crystal & system & functional & remark & result \\
\hline
bare Ru(0001) surface & reaction AlH3(NMe3) → AlH2(NMe3)* + H* (AlH3(NMe3) = trihydrido(trimethylamine)aluminium), 1.01 nm² cell, gas at 10 Pa & transition-state theory on r²SCAN+rVV10 & this method missed its lab check on sticking probabilities; assumes that the H is carried off & base-10 logarithm of the per-site net rate in s⁻¹ at 150 °C, assuming no competing reactions 4.4; base-10 logarithm of the per-site net rate in s⁻¹ at 250 °C, assuming no competing reactions 4.4; base-10 logarithm of the per-site net rate in s⁻¹ at 350 °C, assuming no competing reactions 4.3; base-10 logarithm of the per-site net rate in s⁻¹ at 450 °C, assuming no competing reactions 4.3 \\
amorphous Si₃N₄ bearing 4.3 fluorine atoms and 4.3 NH groups per square nanometer & reaction Mo(CO)6 → Mo(CO)5* + CO, 1.16 nm² cell, gas at 10 Pa & transition-state theory on optB88-vdW//r²SCAN+rVV10 & r2SCAN+rVV10 missed its lab check on sticking probabilities; its edge-sharing tetrahedra may be unusually reactive; one patch of a glass that a learned potential made; the slab has a lower form & base-10 logarithm of the per-site net rate in s⁻¹ at 150 °C, assuming no competing reactions -8.1; base-10 logarithm of the per-site net rate in s⁻¹ at 250 °C, assuming no competing reactions -6.5; base-10 logarithm of the per-site net rate in s⁻¹ at 350 °C, assuming no competing reactions -5.4; base-10 logarithm of the per-site net rate in s⁻¹ at 450 °C, assuming no competing reactions -4.6 \\
methyl-terminated amorphous SiO₂ with residual OH (2.8 Si-CH₃ and 1.4 OH per nm²), a model of SiOCH & reaction [C4H10O3P]* + Ru(tmm)(CO)3 → [C4H10O3P]Ru(tmm)(CO)2* + CO (Ru(tmm)(CO)3 = tricarbonyl(trimethylenemethane)ruthenium) at a full inhibitor layer of butylphosphonic acid (bound by BuPO3H2 + OH* → PC4H10O3* + H2O; 0.7 per nm²), 1.45 nm² cell, gas at 10 Pa & transition-state theory on optB88-vdW//r²SCAN+rVV10 & not checked against measurements; an unconfirmed saddle; one patch of a glass that a learned potential made; the slab may have a lower form; with estimated vibrations & base-10 logarithm of the per-site net rate in s⁻¹ at 150 °C, assuming no competing reactions -14.4; base-10 logarithm of the per-site net rate in s⁻¹ at 250 °C, assuming no competing reactions -11.8; base-10 logarithm of the per-site net rate in s⁻¹ at 350 °C, assuming no competing reactions -9.9 \\
bare W(110) surface & reaction HexSH → C6H13S* + H* (by C-H scission; HexSH = hexanethiol), 1.13 nm² cell, gas at 10 Pa & transition-state theory on optB88-vdW//r²SCAN+rVV10 & r2SCAN+rVV10 missed its lab check on sticking probabilities; with estimated vibrations & base-10 logarithm of the per-site net rate in s⁻¹ at 150 °C, assuming no competing reactions 4.0; base-10 logarithm of the per-site net rate in s⁻¹ at 250 °C, assuming no competing reactions 4.3; base-10 logarithm of the per-site net rate in s⁻¹ at 350 °C, assuming no competing reactions 4.3; base-10 logarithm of the per-site net rate in s⁻¹ at 450 °C, assuming no competing reactions 4.3 \\
a-Al₂O₃ slab with 7.2 surface OH per nm² & reaction O-H* + Mo(NtBu)2(NMe2)2 → O-Mo(NtBu)2(NMe2)* + HNMe2 (Mo(NtBu)2(NMe2)2 = bis(tert-butylimido)bis(dimethylamido)molybdenum) at a full inhibitor layer of (dimethylamino)trimethylsilane (bound by SiMe3(NMe2) + H* → SiC3H9* + C2H7N; 2.7 per nm²), 1.11 nm² cell, gas at 10 Pa & transition-state theory on r²SCAN+rVV10 & not checked against measurements; crowded by its periodic images; one patch of a glass that a learned potential made; the slab has a lower form; with estimated vibrations & base-10 logarithm of the per-site net rate in s⁻¹ at 150 °C, assuming no competing reactions -30.3; base-10 logarithm of the per-site net rate in s⁻¹ at 250 °C, assuming no competing reactions -25.6; base-10 logarithm of the per-site net rate in s⁻¹ at 350 °C, assuming no competing reactions -22.4 \\
a-HfO₂ slab with 6.7 surface OH per nm² & reaction O-H* + RuCpEt(CO)2 → O-Ru(C5H5)(CO)2* + C2H6 (RuCpEt(CO)2 = dicarbonyl(cyclopentadienyl)(ethyl)ruthenium), 1.19 nm² cell, gas at 10 Pa & transition-state theory on rev-vdW-DF2//r²SCAN+rVV10 & this method missed its lab check on sticking probabilities; one patch of a glass that a learned potential made; with estimated vibrations & base-10 logarithm of the per-site net rate in s⁻¹ at 150 °C, assuming no competing reactions -10.9; base-10 logarithm of the per-site net rate in s⁻¹ at 250 °C, assuming no competing reactions -9.2; base-10 logarithm of the per-site net rate in s⁻¹ at 350 °C, assuming no competing reactions -8.0; base-10 logarithm of the per-site net rate in s⁻¹ at 450 °C, assuming no competing reactions -7.2 \\